DFT results

1. TaSiC2 (P3m1), (11-20) surface, 4.8 Å film: PET-OMAD-S (machine-learned potential) surface energy per unit area 2.3 J/m²
2. ordered Cd<sub>0.5</sub>Zn<sub>0.5</sub>S, (11-20) surface slab, ca. 8 Å thick, in the ordered crystal's own setting, outermost S sites occupied by Te: HSE06@PBE theoretical smallest valence-to-conduction band gap at the same k-point 3.122 eV